CeNiGe (space group P6_3/mmc, hexagonal) by PBEsol → threshold energy for strong absorption (10 per micrometer) 0.312 eV, reflectance at 589 nm 52.88 %, index of refraction at 589 nm 2.913, optical constant k at λ = 589 nm 3.068, index of refraction at 193 nm 1.858, optical constant k at λ = 193 nm 2.370
SrCuSF (space group P4/nmm, tetragonal), -3.6% uniaxial strain along [001] by r2SCAN → threshold energy for strong absorption (10 per micrometer) 3.156 eV, reflectance at 589 nm 18.50 %, index of refraction at 589 nm 2.510, optical constant k at λ = 589 nm 0.009, index of refraction at 193 nm 2.006, optical constant k at λ = 193 nm 0.881
LiTiPtGa (space group F-43m, cubic) by HSE06 → threshold energy for strong absorption (10 per micrometer) 2.202 eV, reflectance at 589 nm 48.89 %, index of refraction at 589 nm 5.648, optical constant k at λ = 589 nm 0.093, index of refraction at 193 nm 2.277, optical constant k at λ = 193 nm 2.828
SbGaS2Se (space group Cmc21) by TASK → threshold energy for strong absorption (10 per micrometer) 2.894 eV, reflectance at 589 nm 24.64 %, index of refraction at 589 nm 2.972, optical constant k at λ = 589 nm 0.000, index of refraction at 193 nm 1.666, optical constant k at λ = 193 nm 1.884